With rev-vdW-DF2, we obtain for CH$_{3}$CH(CH$_{3}$)OH(ads) → CH$_{3}$CH(CH$_{3}$)O(ads) + H(ads) on Si-terminated C54-phase TiSi$_{2}$(111) a O-H distance in the transition state (breaking bond) of 1.31 Å, a magnitude of the transition state's imaginary frequency (rigid slab) of 1307 cm-1, a net Bader charge on the adsorbate in the transition state of -0.55 e and a zero-point correction to the forward barrier of -0.18 eV.

With LAK on r2SCAN geometries, we obtain for a Zn atom (bonded to 4 O; 2.43 Å from the defect) at interstitial H (charge -1; as a hydroxyl; nearest metals Zn at 2.4 Å, Ga at 2.5 Å, In at 2.6 Å, In at 2.7 Å and Zn at 3.0 Å) in a-InGaZnO$_{4}$ (cooling rate 3 K/ps) (remark: such values missed their lab check; a learned potential made the glass; it may ionize in a larger cell; metals trap two of the electrons, and in HSE06 such forms are almost never as stable as charge +1; includes a lasting rearrangement of the glass) a quadrupole coupling C_Q of ⁶⁷Zn of 34.2 MHz.

Calculations on $\mathrm{Ca_{Al}}$ in wurtzite AlN with HSE06 (remark: a lower state may be missing; the host's gap may be too narrow; not checked against measurements) yield a transition level above valence band (+1/0) of 0.47 eV, a transition level below conduction band (+1/0) of 5.13 eV, a transition level above valence band (0/-1) of 1.01 eV and a transition level below conduction band (0/-1) of 4.59 eV.

Calculations on the reaction O-H* + Mo(NtBu)2(NMe2)2 → O-Mo(NtBu)(NHtBu)(NMe2)2* (Mo(NtBu)2(NMe2)2 = bis(tert-butylimido)bis(dimethylamido)molybdenum) on β-Si$_{3}$N$_{4}$(0001) with 6.0 OH/nm² and 6.0 NH/nm² (1.50 nm² cell) with ωB97M-V//r2SCAN+rVV10 (remark: r2SCAN+rVV10 missed its lab check on barriers; a lower path may exist; the slab has a lower form) yield an activation barrier (from the adsorbed state) of 0.69 eV and a transition-state energy (relative to the separated reactants) of -0.42 eV.